Simulation summary

AlCuPt3 [Cmcm, orthorhombic] by r2SCAN => g(E_F) 0.38 per eV per atom
Ni7TaP2 [I4/mmm, tetragonal] by r2SCAN => g(E_F) 0.76 per eV per atom
FeAu5 [C2/m] by r2SCAN => g(E_F) 0.41 per eV per atom
Al4Ga3Sr [P4/mmm, tetragonal] by r2SCAN => g(E_F) 0.19 per eV per atom
Al3Er2Si2 [C2/m, monoclinic] by r2SCAN => g(E_F) 0.26 per eV per atom
Rh3Hf2Mg2 [R-3m, rhombohedral] by r2SCAN => g(E_F) 0.52 per eV per atom
Al2Fe6B [Fm-3m, cubic] by r2SCAN => g(E_F) 0.80 per eV per atom
PtBaSi2 [R-3m, rhombohedral] by r2SCAN => g(E_F) 0.32 per eV per atom
La2Pt3Cu [Fmmm] by r2SCAN => g(E_F) 0.61 per eV per atom
NiAg2PO4 [Pmn21, orthorhombic] by r2SCAN+U => g(E_F) 0.093 per eV per atom
PtYbGe [Pnma, orthorhombic] by r2SCAN => g(E_F) 0.96 per eV per atom
Sn2Ir2Ba [P4/nmm, tetragonal] by r2SCAN => g(E_F) 0.53 per eV per atom
ScPSe3 [R-3, rhombohedral] by r2SCAN+rVV10 => g(E_F) 0.40 per eV per atom
Mn2Zr3Si3 [Cmcm, orthorhombic] by r2SCAN => g(E_F) 0.35 per eV per atom
GaZnPtCo [F-43m, cubic] by r2SCAN => g(E_F) 0.21 per eV per atom
Ba2Au3P [Pmm2] by r2SCAN => g(E_F) 0.35 per eV per atom
BiGaAu5 [P4/mmm, tetragonal] by r2SCAN => g(E_F) 0.35 per eV per atom
RhThSi3 [I4mm, tetragonal] by r2SCAN => g(E_F) 0.31 per eV per atom
V4CuSe8 [F-43m, cubic] by r2SCAN => g(E_F) 0.57 per eV per atom
Ba3Sc2O7 [I4/mmm] by r2SCAN => g(E_F) 0.63 per eV per atom
GaPd3Ni [C2/m, monoclinic] by r2SCAN => g(E_F) 0.55 per eV per atom
ZrTi2Co3 [P4/mmm] by r2SCAN => g(E_F) 0.54 per eV per atom
Zr5BBi3 [P63/mcm, hexagonal] by r2SCAN => g(E_F) 0.32 per eV per atom
LaGa2Bi [P4/mmm] by r2SCAN+rVV10 => g(E_F) 0.31 per eV per atom